Na3MoO4Cl (P4/nmm) / DFT (r2SCAN) / nearest neighbours (Mo–O) 1.77 Å / nearest neighbours (Na–O) 2.33 Å / nearest neighbours (Na–Cl) 2.57 Å
As2S2Se (P21/c) / r²SCAN with spin–orbit coupling (remark: The undoped crystal's own electrons and holes change the coefficient by 10 μV/K or more up to 10¹⁸ per cm³ at 900 K, and the second set's often at heavier doping and lower temperature too. Those values hang on the gap, and on giving electrons and holes the same relaxation time. r2SCAN usually makes a gap too narrow. HSE06 gives these bands a gap of 1.80 eV) / undoped carriers of each sign (600 K) 4e+14 per cm³ / undoped carriers of each sign (900 K) 5.4e+16 per cm³